{"compound": "In₂GaSe₃", "space_group": "No. 71", "system": "lattice fixed to that of In₂GaTe₃", "method": "PBE", "DOS near EF (about ±0.2 eV) [states/eV per atom]": 0.413}
{"compound": "ilmenite CdSnO3", "space_group": "R-3", "method": "PBE", "crystal density [g/cc]": 6.810, "mean nearest-neighbour distance [angstrom]": 2.119, "lattice constant a [angstrom]": 5.556, "lattice parameter c [angstrom]": 15.28, "minimum distance from Sn to any other atom [angstrom]": 2.083, "measured": "a = 5.453, c = 14.96 Å (ilmenite, 298 K); CdSnO3 (perovskite type, Pnma): density 7.615 g/cm³ (X-ray cell volume)"}
{"compound": "CoNiC₂", "space_group": "No. 123", "method": "r2SCAN", "DOS near EF (about ±0.2 eV) [states/eV per atom]": 0.491, "average vF [10⁵ m/s]": 5.429, "spin polarization near the Fermi level [%]": -12.00, "highest spin moment of any atom [μ_B]": 0.953}
{"compound": "Ta₂MoCd", "space_group": "No. 225", "method": "PBEsol", "enthalpy of formation [eV atom⁻¹]": 0.26}
{"compound": "ordered Mg₀.₅Zn₀.₅O", "space_group": "No. 160", "system": "pressurized to 3 GPa", "method": "LDA", "cell volume per atom [Å3/atom]": 11.2}
{"compound": "sulvanite-type Cu₃NbS₄", "method": "HSE06", "theoretical band gap [eV]": 2.69}
{"compound": "WRuN", "space_group": "No. 129", "system": "+1.2% strain applied along the [100] axis", "method": "r2SCAN", "DOS near EF (about ±0.2 eV) [states/eV per atom]": 0.678, "strain energy per atom [meV atom⁻¹]": 2.568, "uniaxial normal stress (compression negative) [GPa]": 5.810}
{"compound": "ordered Cd₀.₂₅Zn₀.₇₅Te", "space_group": "No. 8", "system": "under biaxial strain of -2.25% in the (001) plane", "method": "Stillinger-Weber (force field)", "cell volume per atom [Å3/atom]": 29.0}
{"compound": "CuGaCl₄", "space_group": "No. 65", "system": "pressurized to 4 GPa", "method": "PBEsol+D3", "remark": "doubtful", "me* [mₑ]": 0.48}
{"compound": "Cs₂Ni₃P₂I₂", "space_group": "No. 42", "system": "pressurized to 2 GPa", "method": "LDA", "me* [mₑ]": 0.69}
{"compound": "ScAgTi2O6", "space_group": "I-42m", "method": "PBEsol", "hole effective mass (harmonic mean over directions) [mₑ]": 1.744}
{"compound": "Li₂TaNbO₆", "space_group": "No. 146", "system": "pressurized to 4 GPa", "method": "PBEsol", "hole effective mass (harmonic mean over directions) [mₑ]": 2.173}
{"compound": "Hf2NbTiO8", "space_group": "P-42m", "system": "-0.75% biaxial strain in the (001) plane", "method": "SevenNet-0 (machine-learned potential)", "cell volume per atom [Å3/atom]": 10.8}
{"compound": "Al₃NAs₂", "space_group": "No. 156", "method": "PET-MAD-S 1.6 (machine-learned potential)", "enthalpy of formation [eV atom⁻¹]": -0.54}
{"compound": "Y3NbO7", "space_group": "Cmmm", "method": "r2SCAN", "cell volume per atom [Å3/atom]": 13.4}
{"compound": "Fe₂WMoO₈", "space_group": "No. 3", "method": "PBE", "DOS near EF (about ±0.4 eV) [states/eV per atom]": 0.478, "spin polarization near the Fermi level [%]": -99.51, "highest spin moment of any atom [μ_B]": 3.620}